{"compound": "amorphous In-Zn oxide (In:Zn = 2:1)", "system": "O atom (neighbours In at 2.06 Å (which has 5 O), In at 2.17 Å (6 O), In at 2.20 Å (5 O), In at 2.27 Å (5 O); 2.39 Å from the defect) at an O vacancy holding one H (charge +1; as H on metal; the missing O was bonded to 4 In; nearest metals In at 1.9 Å, In at 2.1 Å, In at 2.4 Å, In at 2.6 Å and In at 3.3 Å)", "method": "HSE06 on r2SCAN geometries", "remark": "such values missed their lab check; a learned potential made the glass", "¹⁷O NMR quadrupolar coupling parameter C_Q [MHz]": 2.27, "quadrupole asymmetry parameter η": 0.10}
{"compound": "amorphous In-Zn oxide (In:Zn = 1:3)", "system": "O atom (bonded to 4 Zn; 2.77 Å from the defect) at interstitial H (charge -1; as H on metal; nearest metals Zn at 1.6 Å, Zn at 1.9 Å, In at 2.2 Å, Zn at 3.0 Å and Zn at 3.1 Å)", "method": "LAK on r2SCAN geometries", "remark": "such values missed their lab check; a learned potential made the glass; usually not the lowest form at this charge", "¹⁷O NMR quadrupolar coupling parameter C_Q [MHz]": 1.57}
{"compound": "amorphous Ga-Zn-O with Ga:Zn = 1:2", "system": "O atom (bonded to 2 Ga and 1 Zn; 2.56 Å from the defect) at interstitial H (charge -1; as H on metal; nearest metals Zn at 1.6 Å, Ga at 2.9 Å, Zn at 3.0 Å, Zn at 3.2 Å and Ga at 3.4 Å)", "method": "DFT (r2SCAN)", "remark": "such values missed their lab check; a learned potential made the glass; usually not the lowest form at this charge", "¹⁷O NMR quadrupolar coupling parameter C_Q [MHz]": 5.59, "quadrupole asymmetry parameter η": 0.59}
{"compound": "amorphous InGaZnO_x (In/Ga/Zn molar ratio 1/4/1)", "system": "O atom (bonded to 1 In, 1 Ga and 1 Zn; 2.83 Å from the defect) at an O vacancy holding two H (charge 0; as two H on metals; the missing O was bonded to 3 Ga and 1 Zn; nearest metals Ga at 1.7 Å, Ga at 2.0 Å, Ga at 2.4 Å, Zn at 2.7 Å and Ga at 3.5 Å)", "method": "HSE06 on r2SCAN geometries", "remark": "such values missed their lab check; a learned potential made the glass", "¹⁷O NMR quadrupolar coupling parameter C_Q [MHz]": 5.36}
{"compound": "amorphous In-Ga-O with In:Ga = 1:5", "system": "O atom (bonded to 3 Ga; 2.83 Å from the defect) at an O vacancy holding two H (charge +2; as one H on metal and a hydroxyl; the missing O was bonded to 3 Ga; nearest metals Ga at 1.9 Å, Ga at 1.9 Å, Ga at 3.1 Å, Ga at 3.8 Å and Ga at 3.9 Å)", "method": "LAK on r2SCAN geometries", "remark": "such values missed their lab check; a learned potential made the glass", "¹⁷O NMR quadrupolar coupling parameter C_Q [MHz]": 3.57}
{"compound": "amorphous InGaZnO_x (In/Ga/Zn molar ratio 3/1/1)", "system": "O atom (bonded to 1 In, 1 Ga and 1 Zn; to 2 In, 1 Ga and 1 Zn without the defect; 3.77 Å from the defect) at interstitial H (charge -1; as a hydroxyl; nearest metals In at 2.4 Å, In at 2.7 Å, In at 2.7 Å, In at 3.0 Å and Ga at 3.2 Å)", "method": "LAK on r2SCAN geometries", "remark": "such values missed their lab check; a learned potential made the glass; the structure isn't a minimum in HSE06; it may ionize in a larger cell; metals trap two of the electrons, and in HSE06 such forms are almost never as stable as charge +1; the sign means little, as η is near 1", "¹⁷O NMR quadrupolar coupling parameter C_Q [MHz]": -4.01}
{"compound": "amorphous In-Zn-O with In:Zn = 1:2", "system": "O atom (bonded to 2 In and 2 Zn; 3.19 Å from the defect) at interstitial H (charge -1; as H on metal; nearest metals In at 1.9 Å, In at 2.0 Å, Zn at 2.8 Å, In at 2.9 Å and Zn at 3.1 Å)", "method": "LAK on r2SCAN geometries", "remark": "such values missed their lab check; a learned potential made the glass; usually not the lowest form at this charge", "¹⁷O NMR quadrupolar coupling parameter C_Q [MHz]": 4.55}
{"compound": "amorphous Ga-Zn oxide (Ga:Zn = 5:1)", "system": "O atom (of a hydroxyl; neighbours Ga at 1.88 Å (which has 5 O), Ga at 2.07 Å (5 O); H at 0.989 Å; 0.99 Å from the defect) at interstitial H (charge -1; as a hydroxyl; nearest metals Ga at 2.3 Å, Ga at 2.6 Å, Ga at 2.7 Å, Zn at 3.0 Å and Ga at 3.2 Å)", "method": "HSE06 on r2SCAN geometries", "remark": "such values missed their lab check; a learned potential made the glass; metals trap two of the electrons; includes a lasting rearrangement of the glass; the sign means little, as η is near 1", "¹⁷O NMR quadrupolar coupling parameter C_Q [MHz]": -4.72, "quadrupole asymmetry parameter η": 0.99}
{"compound": "a-Ga2O3", "system": "O atom (bonded to 3 Ga at 1.83 to 1.91 Å) (the highest in coupling of 5 such), defect-free quenched configuration #5", "method": "r2SCAN with semicore states", "remark": "such values missed their lab check; a learned potential made the glass", "¹⁷O NMR quadrupolar coupling parameter C_Q [MHz]": 6.43}
{"compound": "amorphous In-Ga-O with In:Ga = 1:2", "system": "O atom (bonded to 2 In and 1 Ga; 3.94 Å from the defect) at interstitial H (charge +1; as a hydroxyl; nearest metals Ga at 2.3 Å, In at 2.4 Å, In at 2.6 Å, Ga at 2.7 Å and In at 2.9 Å)", "method": "HSE06 on r2SCAN geometries", "remark": "such values missed their lab check; a learned potential made the glass", "¹⁷O NMR quadrupolar coupling parameter C_Q [MHz]": 6.39}
{"compound": "amorphous InGaZnO_x (In/Ga/Zn molar ratio 2/3/1)", "system": "O atom (bonded to 2 Ga and 1 Zn at 1.83 to 1.91 Å), defect-free quenched configuration #6", "method": "r2SCAN with semicore states", "remark": "such values missed their lab check; a learned potential made the glass", "¹⁷O NMR quadrupolar coupling parameter C_Q [MHz]": 5.86}
{"compound": "amorphous In-Zn-O with In:Zn = 5:1", "system": "O atom (neighbours Zn at 1.86 Å (which has 4 O), In at 2.03 Å (5 O), In at 2.12 Å (5 O); 2.11 Å from the defect) at an O vacancy (charge +2; the missing O was bonded to 3 In; nearest metals In at 2.1 Å, In at 2.1 Å, In at 2.7 Å, Zn at 3.0 Å and In at 3.8 Å)", "method": "HSE06 on r2SCAN geometries", "remark": "such values missed their lab check; a learned potential made the glass", "¹⁷O NMR quadrupolar coupling parameter C_Q [MHz]": 3.30, "quadrupole asymmetry parameter η": 0.41}
{"compound": "amorphous InGaZnO_x (In/Ga/Zn molar ratio 1/1/2)", "system": "O atom (bonded to 2 In and 1 Zn; to 3 In and 1 Zn without the defect; 2.65 Å from the defect) at two interstitial H from a split H2 (charge 0; as one H on metal and a hydroxyl; the metals nearest to either H are Zn at 1.6 Å, Zn at 2.5 Å, In at 2.6 Å, In at 2.6 Å and In at 2.8 Å)", "method": "HSE06 on r2SCAN geometries", "remark": "such values missed their lab check; a learned potential made the glass", "¹⁷O NMR quadrupolar coupling parameter C_Q [MHz]": 4.39}
{"compound": "amorphous In-Ga oxide (In:Ga = 1:1)", "system": "O atom (bonded to 2 In and 1 Ga; 3.05 Å from the defect) at an O vacancy (charge 0; the missing O was bonded to 1 In and 2 Ga; nearest metals Ga at 1.4 Å, In at 1.9 Å, Ga at 2.2 Å, In at 3.6 Å and Ga at 3.7 Å)", "method": "LAK on r2SCAN geometries", "remark": "such values missed their lab check; a learned potential made the glass", "¹⁷O NMR quadrupolar coupling parameter C_Q [MHz]": 1.95}
{"compound": "amorphous In-Zn oxide (In:Zn = 1:5)", "system": "O atom (bonded to 1 In and 3 Zn; 3.07 Å from the defect) at an O vacancy (charge +2; the missing O was bonded to 1 In and 2 Zn; nearest metals In at 2.1 Å, Zn at 2.3 Å, Zn at 2.4 Å, Zn at 3.1 Å and Zn at 3.1 Å)", "method": "DFT (r2SCAN)", "remark": "such values missed their lab check; a learned potential made the glass", "¹⁷O NMR quadrupolar coupling parameter C_Q [MHz]": 4.17, "quadrupole asymmetry parameter η": 0.49}
{"compound": "amorphous Ga-Zn-O with Ga:Zn = 1:1", "system": "O atom (bonded to 1 Ga and 3 Zn; 3.69 Å from the defect) at interstitial H (charge +1; as a hydroxyl; nearest metals Zn at 2.4 Å, Zn at 2.4 Å, Zn at 2.6 Å, Ga at 2.7 Å and Zn at 2.7 Å)", "method": "DFT (r2SCAN)", "remark": "such values missed their lab check; a learned potential made the glass; includes a lasting rearrangement of the glass", "¹⁷O NMR quadrupolar coupling parameter C_Q [MHz]": -3.23, "quadrupole asymmetry parameter η": 0.64}
{"compound": "amorphous Ga-Zn oxide (Ga:Zn = 1:5)", "system": "O atom (bonded to 4 Zn at 1.93 to 2.15 Å) (the lower in coupling of 2 such), defect-free, quenched sample 5", "method": "r2SCAN with semicore states", "remark": "such values missed their lab check; a learned potential made the glass", "¹⁷O NMR quadrupolar coupling parameter C_Q [MHz]": -3.03}
{"compound": "amorphous InGaZnO_x (In/Ga/Zn molar ratio 2/1/3)", "system": "O atom (bonded to 4 Zn; 3.69 Å from the defect) at interstitial H (charge -1; as a hydroxyl; nearest metals Zn at 2.5 Å, Zn at 2.6 Å, Zn at 2.6 Å, Ga at 2.7 Å and In at 2.7 Å)", "method": "HSE06 on r2SCAN geometries", "remark": "such values missed their lab check; a learned potential made the glass; it may ionize in a larger cell; metals trap two of the electrons, and in HSE06 such forms are almost never as stable as charge +1", "¹⁷O NMR quadrupolar coupling parameter C_Q [MHz]": -2.33}
{"compound": "amorphous InGaZnO_x (In/Ga/Zn molar ratio 3/2/1)", "system": "O atom (bonded to 3 In and 1 Zn; 3.08 Å from the defect) at an O vacancy (charge +2; the missing O was bonded to 2 In, 1 Ga and 1 Zn; nearest metals In at 2.4 Å, In at 2.5 Å, Ga at 2.6 Å, Zn at 2.9 Å and Zn at 3.0 Å)", "method": "LAK on r2SCAN geometries", "remark": "such values missed their lab check; a learned potential made the glass; the sign means little, as η is near 1", "¹⁷O NMR quadrupolar coupling parameter C_Q [MHz]": -3.47}
{"compound": "amorphous InGaZnO_x (In/Ga/Zn molar ratio 4/1/1)", "system": "O atom (bonded to 2 In and 1 Ga; 2.75 Å from the defect) at an O vacancy holding one H (charge -1; as H on metal; the missing O was bonded to 4 In; nearest metals In at 1.6 Å, In at 2.0 Å, In at 2.3 Å, In at 2.7 Å and In at 3.8 Å)", "method": "LAK on r2SCAN geometries", "remark": "such values missed their lab check; a learned potential made the glass; it may ionize in a larger cell; metals trap two of the electrons, and in HSE06 such forms are almost never as stable as charge +1", "¹⁷O NMR quadrupolar coupling parameter C_Q [MHz]": 5.27}
{"compound": "amorphous In-Ga-O with In:Ga = 2:1", "system": "O atom (bonded to 2 In and 1 Ga at 1.87 to 2.10 Å), defect-free quenched configuration #4", "method": "LAK on r2SCAN geometries", "remark": "such values missed their lab check; a learned potential made the glass", "¹⁷O NMR quadrupolar coupling parameter C_Q [MHz]": 4.80}
{"compound": "amorphous Ga-Zn-O with Ga:Zn = 2:1", "system": "O atom (neighbours Ga at 1.92 Å (which has 5 O), Ga at 1.94 Å (3 O), Zn at 2.02 Å (4 O), Zn at 2.08 Å (5 O); 2.94 Å from the defect) at an O vacancy holding two H (charge 0; as two H on metals; the missing O was bonded to 2 Ga and 2 Zn; nearest metals Ga at 2.2 Å, Ga at 2.4 Å, Zn at 2.5 Å, Zn at 2.6 Å and Ga at 3.6 Å)", "method": "LAK on r2SCAN geometries", "remark": "such values missed their lab check; a learned potential made the glass", "¹⁷O NMR quadrupolar coupling parameter C_Q [MHz]": -2.72, "quadrupole asymmetry parameter η": 0.31}
{"compound": "amorphous InGaZnO_x (In/Ga/Zn molar ratio 2/1/2)", "system": "O atom (bonded to 1 In, 1 Ga and 1 Zn; to 1 In, 1 Ga and 2 Zn without the defect; 2.80 Å from the defect) at an O vacancy (charge +2; the missing O was bonded to 2 In, 1 Ga and 1 Zn; nearest metals Ga at 2.1 Å, Zn at 2.4 Å, In at 2.4 Å, In at 2.7 Å and Ga at 3.0 Å)", "method": "DFT (r2SCAN)", "remark": "such values missed their lab check; a learned potential made the glass; includes a lasting rearrangement of the glass", "¹⁷O NMR quadrupolar coupling parameter C_Q [MHz]": 3.81, "quadrupole asymmetry parameter η": 0.76}
{"compound": "amorphous In-Zn-O with In:Zn = 1:1", "system": "O atom (bonded to 3 In and 1 Zn; 2.89 Å from the defect) at an O vacancy (charge +2; the missing O was bonded to 2 In and 2 Zn; nearest metals In at 2.1 Å, In at 2.2 Å, Zn at 2.4 Å, Zn at 2.7 Å and Zn at 3.3 Å)", "method": "DFT (r2SCAN)", "remark": "such values missed their lab check; a learned potential made the glass", "¹⁷O NMR quadrupolar coupling parameter C_Q [MHz]": -2.33, "quadrupole asymmetry parameter η": 0.40}
{"compound": "amorphous InGaZnO_x (In/Ga/Zn molar ratio 10/1/1)", "system": "O atom (bonded to 3 In and 1 Ga; 3.25 Å from the defect) at an O vacancy (charge +2; the missing O was bonded to 2 In and 1 Ga; nearest metals Ga at 1.3 Å, In at 2.4 Å, In at 2.5 Å, Zn at 2.9 Å and In at 3.3 Å)", "method": "LAK on r2SCAN geometries", "remark": "such values missed their lab check; a learned potential made the glass; includes a lasting rearrangement of the glass", "¹⁷O NMR quadrupolar coupling parameter C_Q [MHz]": -2.81}
{"compound": "amorphous In-Ga-Zn oxide (In:Ga:Zn = 5:1:6)", "system": "O atom (bonded to 3 In and 1 Zn at 2.00 to 2.21 Å), defect-free, quenched sample 5", "method": "r2SCAN with semicore states", "remark": "such values missed their lab check; a learned potential made the glass", "¹⁷O NMR quadrupolar coupling parameter C_Q [MHz]": -2.51}
{"compound": "amorphous In2O3", "system": "O atom (bonded to 3 In; to 4 In without the defect; 3.56 Å from the defect) at interstitial H (charge -1; as a hydroxyl; nearest metals In at 2.5 Å, In at 2.6 Å, In at 2.8 Å, In at 2.9 Å and In at 3.3 Å)", "method": "HSE06 on r2SCAN geometries", "remark": "such values missed their lab check; a learned potential made the glass; it may ionize in a larger cell; metals trap two of the electrons, and in HSE06 such forms are almost never as stable as charge +1", "¹⁷O NMR quadrupolar coupling parameter C_Q [MHz]": 3.92}
{"compound": "amorphous In-Ga-O with In:Ga = 3:1", "system": "O atom (bonded to 3 In; 3.77 Å from the defect) at an O vacancy holding one H (charge +1; as H on metal; the missing O was bonded to 3 In and 1 Ga; nearest metals In at 2.1 Å, In at 2.1 Å, Ga at 2.4 Å, In at 2.6 Å and In at 3.6 Å)", "method": "LAK on r2SCAN geometries", "remark": "such values missed their lab check; a learned potential made the glass", "¹⁷O NMR quadrupolar coupling parameter C_Q [MHz]": 4.28}